Task: estimate the PBE result for PbTiO3 (space group I4/mcm).
Answer: energy relative to the Pm-3m phase -0.66 meV/atom

Task: estimate the r2SCAN result for YAlO3 (space group R-3c) (remark: doubtful: it includes the strain energy of another functional's geometry).
Answer: energy relative to the Pm-3m phase -93.17 meV/atom